ScIn2AlN4 (space group R3m); WC (remark: doubtful: it includes the strain energy of another functional's geometry); enthalpy of formation -0.9 eV atom⁻¹
rhombohedral ordered Sn₀.₁₈₇₅Ge₀.₄₃₇₅Si₀.₃₇₅ (space group R3m), neutral native Ge interstitial, relative to the pure elements, supercell of 48 atoms; vdW-DF2 (remark: doubtful: it includes the strain energy of another functional's geometry); E_f 3.2 eV
hexagonal CoIr₃(112̄0) slab (space group P6̄m2), 4.0-Å-thick slab; PBEsol+SOC (remark: doubtful); specific surface energy 3.1 J m-2
cubic GaTi₇N₂ (space group Fm3̄m), substitutional P impurity at the N site, 1 in every 8 substituted; MS0 (remark: doubtful: it includes the strain energy of another functional's geometry); substitution energy E_sub 3.8 eV
cubic ordered Ta₀.₂₅Nb₀.₇₅C (space group Pm3̄m), neutral Nb vacancy defect, 32-atom supercell; optB88-vdW; density of states within about 0.4 eV of the Fermi energy 0.347 states/eV per atom
trigonal ordered Hg₀.₅Zn₀.₅S₀.₇₅Te₀.₂₅(112̄0) slab (space group P3m1), 8.1-Å-thick slab; r2SCAN; VBM depth below vacuum 5.6 eV
monoclinic Bi₂Sb₄S₃Te₆ (space group Cm), sheet, 2-layer; r2SCAN+D3(BJ) (remark: doubtful); VBM depth below vacuum 5.2 eV
trigonal TaTiSi (space group P31m), substitutional Ge impurity at the Si site (6-fold site), 1 in every 9 substituted; BEEF-vdW (remark: doubtful: the average over energy may be far from the value at the Fermi level itself, and can even change the other way); density of states within about 0.4 eV of the Fermi energy 0.797 states/eV per atom
trigonal VInMgCl₆ (space group P312); r2SCAN; average volume per atom 26 A^3/atom
YSi3 (space group I4/mmm), As substituting for Si (site 2 of 2), 1 in 24; PBEsol; density of states within about 0.4 eV of the Fermi energy 0.376 states/eV per atom
rhombohedral VTi₂Zr₂C₅ (space group R3̄m), neutral vanadium-on-Ti antisite defect, 40-atom supercell; PBEsol; density of states within about 0.4 eV of the Fermi energy 0.290 states/eV per atom
trigonal Al₂Cu₃NiHf₂(112̄0) slab (space group P3m1), 6.2-Å-thick slab; r2SCAN+rVV10 (remark: doubtful: it includes the strain energy of another functional's geometry); specific surface energy 2.3 J m-2
monoclinic W₄NbS₈Se₂ (space group Cm); HSE06 (remark: doubtful: it includes the strain energy of another functional's geometry); enthalpy of formation -0.9 eV atom⁻¹
tetragonal ordered Sr₀.₅Ca₀.₅Te₂(100) slab (space group P4/nbm), 6.8-Å-thick slab; HSE06; calculated minimum direct band gap 2.099 eV
UAl2 (space group Fd-3m), Lu substituting for U, 1 in 8; r2SCAN; density of states within about 0.4 eV of the Fermi energy 1.343 states/eV per atom; spin polarization around the Fermi energy 57.53 %; net magnetic moment of the simulation cell (spin only) 20.89 μB; largest local spin magnetic moment μ_spin 2.545 μB
rhombohedral MnSe (space group R3̄m); MS1 (remark: not the ground state; doubtful: the average over energy may be far from the value at the Fermi level itself, and can even change the other way); density of states within about 0.4 eV of the Fermi energy 0.462 states/eV per atom
tetragonal BiMnO₄(110) slab (space group I4₁/amd), 10.2-Å-thick slab; r2SCAN; specific surface energy 0.5 J m-2
orthorhombic IrV₅(100) slab (space group Cmmm), 8.5-Å-thick slab; HSEsol; electron work function 5.0 eV
monoclinic Ga₂InP₂Sb (space group Cm); PET-OMAD-S (machine-learned potential); Voigt–Reuss–Hill shear modulus 32.36 GPa; E_VRH 82.80 GPa; ν_H 0.279; Vickers hardness (empirical model) 4.887 GPa; longitudinal wave velocity of the polycrystalline aggregate 4.601 km/s; transverse acoustic velocity v_T in polycrystalline form 2.547 km/s
YRhPO (space group P4/nmm), (100) surface, 5.9 Å film; r2SCAN; density of states within about 0.2 eV of the Fermi energy 0.466 states/eV per atom
tetragonal Al₇CdSr₂ (space group P4̄m2); TPSS; calculated bandgap 0.0 eV
tetragonal CdMg₂N₂(110) slab (space group I4/mmm), 4.4-Å-thick slab; HSE03; calculated minimum direct band gap 1.274 eV
tetragonal Al₄Ti₂Hf(101) slab (space group I4/mmm), 16.6-Å-thick slab; PET-OMAD-S (machine-learned potential); specific surface energy 1.8 J m-2
WV₂, (10-10) film, ≈11-Å-thick layer, film plane {211} in the underlying cubic frame; HISS+SOC; calculated bandgap 0.0 eV
tetragonal Fe₄ScP₂(001) slab (space group P4₂/mnm), 3.5-Å-thick slab; HSE06; net magnetic moment μ 1.6 μ_B/atom
rhombohedral SnHfPb₂O₆ (space group R3), neutral Pb vacancy defect (site 1 of 2), 30-atom supercell; HSE06; calculated widest band gap in the vicinity of the Fermi level 2.080 eV; calculated ε(lowest unoccupied) − ε(highest occupied) 1.123 eV
rhombohedral Ge₉C(112̄0) slab (space group R3m), 5.8-Å-thick slab; PBEsol; calculated bandgap 0.0 eV
tetragonal InTa₃ (space group P4/mmm); HSE06; density of states within about 0.2 eV of the Fermi energy 0.427 states/eV per atom; mean Fermi speed 4.779 10⁵ m/s
Na2Li2V4Se5S3 (space group Cm); r2SCAN+D3(BJ); calculated bandgap 0.4 eV
monoclinic Ni₃GeSi₂(001) slab (space group P2₁/m), 7.9-Å-thick slab; r2SCAN+rVV10; specific surface energy 2.1 J m-2
rhombohedral Ni₃Pt₂ (space group R3̄m), substitutional Au impurity at the Pt site, with 7.14% gold; PBEsol; a 2.655 Å; unit cell dimension c 31.06 Å; average distance from the dopant site to its 12 nearest neighbors 2.658 Å; per-atom volume change ΔV/V_0 0.468 %
orthorhombic Si₂CSn(100) slab (space group Fmm2), 5.5-Å-thick slab; r2SCAN; average distance from each atom to its closest neighbor 1.941 Å; height difference between the highest and lowest nuclei in the film 4.408 Å; smallest interatomic separation 1.788 Å